First-principles data

trigonal intermetallic Mn$_2$Fe$_3$Al$_4$ [P$\bar{3}$m1, trigonal], at p = 4 GPa
functional: mBEEF
remark: doubtful: the cells may be in different spin or electronic states, so their differences needn't come from the stated change
net spin moment: 1.00 Bohr magnetons per atom

ScPtCoCu [Pmmm]
functional: rMS-RPBEl
enthalpy of formation: -0.50 eV per atom

Pt4Zn3Al [I4/mmm]
functional: r²SCAN
DOS within ~0.2 eV of E$_F$: 0.202 states/eV per atom
arithmetic mean of the Voigt and Reuss shear moduli: 79.75 GPa
Young's modulus (Voigt–Reuss–Hill average): 211.2 GPa
elastic tensor component C$_{11}$: 292.7 GPa
elastic tensor component C$_{12}$: 163.8 GPa
elastic tensor component C$_{13}$: 156.1 GPa

Fe2Mn [P-3m1]
functional: HISS
net spin moment: 3.05 Bohr magnetons per atom

triclinic C$_{11}$H$_{15}$CuCl$_2$N$_2$O$_2$ [P1, triclinic], at p = 2 GPa
functional: DFT-LDA
hole effective mass (harmonic mean over directions): 3.258 m_e

rhombohedral LiBrF$_6$ [R$\bar{3}$m, rhombohedral]
functional: GGA-PBEsol
hole effective mass (harmonic mean over directions): 1.656 m_e
elastic tensor component C$_{11}$: 7.36 GPa
elastic tensor component C$_{12}$: 2.93 GPa
elastic tensor component C$_{13}$: 5.69 GPa
elastic tensor component C$_{33}$: 55.06 GPa

Gd2S3-type Y2O3 [Pnma], +1.6% biaxial strain in the (001) plane
functional: r²SCAN
unit-cell parameter a: 6.073 angstrom
b-axis lattice constant: 3.369 angstrom
lattice parameter c: 12.72 angstrom
mass density: 5.762 g/cm3
mean distance to the closest neighbouring atom: 2.279 angstrom
minimum first-shell distance around O: 2.255 angstrom
experimental value: unstrained Y2O3 (cubic, Ia-3): density 5.03 g/cm³ (theoretical density)

orthorhombic Mn$_2$C (manganese carbide) [Pnnm, orthorhombic], up-up-down-down magnetic structure
functional: HSE12
remark: doubtful: it includes the strain energy of another functional's geometry
relative total energy (ferromagnetic start = 0): 379.8 meV per Mn atom